{"compound": "TlNbOI4", "space_group": "C2", "method": "r²SCAN+rVV10", "density [g/cm³]": 6.03, "energy above competing phases [meV/atom]": -8, "cohesive energy [eV/atom]": 3.62}
{"compound": "NaCdGeAs2", "space_group": "P-1", "method": "r2SCAN", "density [g/cm³]": 4.83, "energy above competing phases [meV/atom]": 24, "cohesive energy [eV/atom]": 2.66}